{"formula": "reduced-density amorphous InGaZnO4 (ρ = 5.24 g cm⁻³)", "case": "Ga atom (with a share of the trapped electrons; neighbours O at 1.85, 1.92 and 1.93 Å; nearest metal Ga at 2.42 Å; 3.63 Å from the defect) at interstitial H (charge -1; as a hydroxyl; nearest metals Zn at 2.5 Å, Ga at 2.7 Å, In at 2.9 Å, Ga at 3.3 Å and Ga at 3.6 Å)", "xc": "r2SCAN meta-GGA", "remark": "not checked against measurements; a learned potential made the glass; metals trap two of the electrons, and in HSE06 such forms are almost never as stable as charge +1; includes a lasting rearrangement of the glass; without the cell's charged background, about 0.2 eV higher per unit of positive charge; with the core hole its sign may differ", "initial-state Ga 1s binding-energy shift (relative to its element's mean in the defect-free film) [eV]": 0.16, "initial-state Ga 1s binding-energy shift (relative to the same atom without the defect) [eV]": 0.23}
{"formula": "Ga2O3 (amorphous)", "case": "Ga atom (bonded to 4 O; 3.29 Å from the defect) at an O vacancy holding two H (charge 0; as two H on metals; the missing O was bonded to 4 Ga; nearest metals Ga at 1.8 Å, Ga at 2.1 Å, Ga at 2.2 Å, Ga at 2.3 Å and Ga at 3.2 Å)", "xc": "r2SCAN meta-GGA", "remark": "not checked against measurements; a learned potential made the glass; with the core hole its sign may differ", "initial-state Ga 1s binding-energy shift (relative to its element's mean in the defect-free film) [eV]": 0.30, "initial-state Ga 1s binding-energy shift (relative to the same atom without the defect) [eV]": 0.09}